Calculations on rock-salt LiCl (Fm-3m) with LAK yield a theoretical band gap of 7.83 eV. Measurements on it find a band gap of 9.5 eV (NaCl structure, approximate value).
Calculations on the As2Cd4S (11-20) surface (P3m1) (film thickness 6.7 Å) with DFT (PBEsol) yield an EA of 4.17 eV.
Calculations on a two-dimensional (2D) nanosheet of molybdomenite (O3PbSe) (1-layer) with r2SCAN+rVV10 yield an EA of 1.86 eV.
Calculations on ordered AgAsS1.5TeSe0.5 (Cm) with DFT (PBE) yield an enthalpy of formation of 0.03 eV/atom.
With vdW-DF-C09, we obtain for neutral Cu in an interstitial position (Cu_i) in Ba2O3Sr (P-3m1) (periodic cell with 24 atoms) a theoretical largest spacing between adjacent energy levels near the Fermi level of 1.964 eV and a theoretical occupied-unoccupied gap of 0.000 eV.
Calculations on As incorporated on the Se sublattice (AsSe) (site 2 of 3) in SSeSn (P3m1) (site fraction 1/12) with HSE06 hybrid DFT yield a theoretical occupied-unoccupied gap of 0.000 eV, a total magnetization of the cell of 1 μ_B and a largest atomic spin magnetic moment of 0.239 μ_B.
Calculations on the tetragonal HfO2 (100) surface (film thickness 9.0 Å) with DFT (PBE) yield an ionization potential of 5.04 eV.
With DFT (PBEsol), we obtain for the Al5GaN6 (10-10) surface (P31m) (film thickness 14.1 Å) a surface energy of 2.40 J m-2.
Calculations on Bi incorporated on the Ge sublattice (BiGe) in ordered Ge0.5Si0.5C (P-6m2) (site fraction 1/9) with DFT-LDA (remark: doubtful: the moment doesn't fit the electron count, so bands are partly filled on this k-mesh) yield a theoretical largest spacing between adjacent energy levels near the Fermi level of 0.766 eV and a theoretical occupied-unoccupied gap of 0.000 eV.
Calculations on a two-dimensional (2D) nanosheet of PtTe2 with PW91 yield an EA of 4.06 eV.
With r2SCAN meta-GGA, we obtain for Sb substituting for Si (site 4 of 4) in MoSi4C5 (P3m1) (1 in 16) (remark: doubtful) a substitution energy E_sub of 3.29 eV.
With DFT-LDA, we obtain for ordered Al0.125In0.125Ga0.75N (Cm) an electron band mass of 0.17 m_e.
Calculations on the NiAs-type IrSn (10-10) surface (film thickness 13.8 Å) with DFT (PBEsol) yield a surface energy of 1.37 J m-2.
Calculations on Cd5SSe4 (Cm) with DFT (PBEsol) yield a lattice constant a of 7.395 Å, a cell parameter along the b axis of 4.269 Å and a c lattice constant of 17.61 Å.
Calculations on Al4In2P2As3Sb (Cm) with r2SCAN meta-GGA yield an enthalpy of formation of -0.49 eV/atom.
Calculations on CdCl6Ge (R3) with PBE+D3(BJ) yield a volume of 25.3 A^3/atom.
With MACE-MPA-0 (machine-learned potential), we obtain for ordered K2Na2OI1.5Cl0.5 (Amm2) a volume of 30.8 A^3/atom.
With DFT (PBEsol), we obtain for the ordered Ga0.5Al1.5O3 (11-20) surface (R-3) (film thickness 7.3 Å) a surface energy of 1.75 J m-2.
With HSE06@PBE, we obtain for the hexagonal diamond Si (11-20) surface (film thickness: 9.6 Å, termination: H) an EA of 3.17 eV.
Calculations on the (11-20) surface of GaVC2 (P3m1) (6.7 Å film) with DFT (PBEsol) yield an electron work function of 4.24 eV.
With DFT-LDA, we obtain for MgCdZnHgTe4 (Aem2) a theoretical band gap of 0.50 eV.
Calculations on the InNi2Sc2 (100) surface (P4/mbm) (film thickness 3.5 Å) with r2SCAN meta-GGA yield an electron work function of 3.15 eV.
Calculations on chalcopyrite GeMgP2 with DFT (PBEsol) yield an enthalpy of formation of -0.30 eV/atom.
Calculations on the neutral N vacancy (VN) (next to 3 In and 3 Sc) in GaInN3Sc (P3m1) (periodic cell with 24 atoms) with DFT (PBE) (remark: doubtful: the moment doesn't fit the electron count, so bands are partly filled on this k-mesh) yield a total magnetization of the cell of 0.793 μ_B and a largest atomic spin magnetic moment of 0.082 μ_B.